{"compound": "Li2AgBi", "space_group": "#216", "method": "GGA-PBE", "ΔEf [eV/atom]": -0.37}
{"compound": "MgF2·5H2O", "space_group": "#15", "method": "r²SCAN+D3", "ΔEf [eV/atom]": -1.50}
{"compound": "Zr2CdZn", "space_group": "#225", "method": "r²SCAN", "total magnetic moment per atom [μB per atom]": 0.00}
{"compound": "Fe(TeO3)F", "space_group": "P21/c", "method": "r²SCAN+rVV10", "total magnetic moment per atom [μB per atom]": 0.00}